HfRh4Ag2Si (space group P4/mmm) was studied in r2SCAN meta-GGA (remark: doubtful), where its elastic stiffness constant C33 equals 239.1 GPa.